| Crystal | Space group | System | Theory | Remark | Result |
|---|---|---|---|---|---|
| (331) TiW31 surface | Fm-3m | - | r2SCAN meta-GGA | - | specific surface energy 3.80 J/m^2 |
| Sr3Ta6Si4O26 | P-62m | (10-10) surface | r2SCAN meta-GGA | - | specific surface energy 1.16 J/m^2 |
| chalcopyrite ZnGeP2 | I-42d | Si on P's site | the study of a defect (r2SCAN, against HSE06's band edges) | - | E_form (mid-gap Fermi level, growth conditions favoring the defect) 1.25 eV |
| K2ZnGeO4 | Pca21 | - | a calculation of effective masses (r2SCAN on HSE06's structure, without spin-orbit coupling) | or more | effective hole mass m_h* along the direction of largest mass 50 m₀ |